First-principles data

According to r²SCAN with HSE06 band edges, Ge replacing P in Au3SnP7 in P21/m, No. 11 (site 2e at 0.26 0.25 0.71) has an acceptor ionization energy (0/-) of 0.02 eV and a charge-state transition level (0/-) under the CBM of 0.46 eV.

According to HSE06, a Te self-interstitial in ZrOTe in P4/nmm, No. 129 has a charge-state transition level (2+/+) referenced to the VBM of 1.12 eV, a charge-state transition level (2+/+) under the CBM of 0.17 eV, a charge-state transition level (+/0) referenced to the VBM of 1.25 eV and a donor ionization energy (+/0) of 0.04 eV.

At the r²SCAN with HSE06 band edges level, antisite Ga on the Zn sublattice in AgZn2GaO4 in I-42m, No. 121 (remark: further charges may be stable) shows a charge-state transition level (+/0) referenced to the VBM of 1.62 eV and a donor ionization energy (+/0) of 0.03 eV.

According to HSE06, a H vacancy defect in CsSbH2Cl8 in P-1, No. 2 has a charge-state transition level (+/0) referenced to the VBM of 1.84 eV, a donor ionization energy (+/0) of 1.56 eV, an acceptor ionization energy (0/-) of 2.29 eV and a charge-state transition level (0/-) under the CBM of 1.11 eV.